Simulation summary

compound	case	functional	remark	result
Rh(100) surface step *Rh(acac)2 + *O → *Rh(CH3C(O)CHC(CH2)O)(acac) + *OH	acac: acetylacetonate	harmonic transition-state theory on RPBE//rev-vdW-DF2	-	log10 of the forward rate coefficient in s⁻¹ per surface site at 200 °C, for unit coverages of the reactants 5.3; log10 of the forward rate coefficient in s⁻¹ per surface site at 300 °C, for unit coverages of the reactants 6.4; log10 of the forward rate coefficient in s⁻¹ per surface site at 400 °C, for unit coverages of the reactants 7.2; common logarithm of the rate constant of the back reaction in s⁻¹ per site, at 300 °C and unit coverages 2.1
HI* → H* + I* on CH2CHCH2-precovered Ir(111) (2.9 CH2CHCH2/nm²)	simulation cell of 1.03 nm² in the surface plane	harmonic transition-state theory on r2SCAN+rVV10//rev-vdW-DF2	the same calculation in rev-vdW-DF2 missed its lab check on clean surfaces' barriers; an adsorbed state may be short-lived; no saddle, as the path falls straight to the products	200 °C forward rate constant, log10(k/s⁻¹) 12.7; 300 °C forward rate constant, log10(k/s⁻¹) 12.8; 400 °C forward rate constant, log10(k/s⁻¹) 12.8